First-principles data

[r2SCAN meta-GGA] interstitial H in amorphous In-Sn-O with an In/Sn atomic ratio of 1/1 (remark: a learned potential made the glass; not checked against measurements; the RPA puts such levels lower in energy): standard deviation of ε(+1/-1) across sites (hydride only for q = -1) = 0.21 eV